First-principles data

PET-OMat-S (machine-learned potential) run on Cu2GeS3 (Imm2, No. 44) finished: E_f = -0.33 eV/atom [observed: Cu2GeS3 (Cc): formation enthalpy = -226 kJ/mol (298 K, EMF)]
PET-OMat-S (machine-learned potential) run on Ca6LaSr3Ba2 (I4mm, No. 107) finished: E_f = 0.06 eV/atom
LAK run on HgKCsO2 (I4mm, No. 107) finished: E_f = -1.13 eV/atom
SevenNet-l3i5 (machine-learned potential) run on Al3Ni4Pt2Ge3 (I4/mmm, No. 139) (remark: doubtful: it relaxed to a cell whose proportions differ from the given one's by over 8%) finished: E_f = -0.47 eV/atom
DFT-PBEsol run on Ta8Ge3C (P422, No. 89) finished: E_f = -0.24 eV/atom
DFT-HSE06 run on Pt3Cd (P-6m2) (remark: doubtful: it includes the strain energy of another functional's geometry) finished: E_f = -0.12 eV/atom
r²SCAN+D3(BJ)-ATM run on ordered LiIn0.5Ga0.5O2 (I-4, No. 82) finished: E_f = -2.05 eV/atom
DFT-PBEsol run on Zn5MgS2Te4 (P3m1, No. 156) finished: E_f = -0.53 eV/atom
DFT-PBEsol run on PtMo3Hf2 (R-3m, No. 166) finished: E_f = -0.35 eV/atom
DFT-r2SCAN run on Ba2SeH2 (I4/mmm) finished: E_f = -1.30 eV/atom
DFT-HSE06 run on La2B3C (Imm2, No. 44) finished: E_f = -0.19 eV/atom
DFT-r2SCAN run on SnAg2LaGe (I4mm, No. 107) finished: E_f = -0.48 eV/atom